Calculated properties

When ThIrPd (space group I4/mmm) is calculated with r2SCAN meta-GGA, the crystal density is 14.24 g/cm^3, the energy of cohesion is 6.53 eV atom⁻¹ and the electronic density of states at the Fermi level N(EF) is 0.528 per eV per atom.